First-principles data

- α-cristobalite SiO2(101) with 4.9 single silanols per nm², reaction O-Co(C5H5)* + NH3 → O-Co(NH2)* + CpH (co-reactant's ligand exchange; following O-H* + CoCp2 → O-Co(C5H5)* + CpH; the grafted Co is bonded to one O and one OH of the surface), 1.63 nm² cell: HSE06-D3(BJ)//r2SCAN+rVV10 (remark: not checked against measurements; the reference surface isn't in its lowest form) ΔE_des of the gaseous product 0.56 eV
- GaN(0001), with three Cl for every four top Ga atoms, ligand transfer Cl* + HCOOH → HCOO* + HCl, which hands HCOO to a top Ga atom (originally bonded to 3 N and 2 Cl), 1.05 nm² cell: ωB97M-V//r2SCAN+rVV10 (remark: not checked against measurements; includes a rearrangement after desorption; other bonds change too; the polar slab has an unscreened field; the product has a lower form) energy change on desorption of the gaseous product -0.14 eV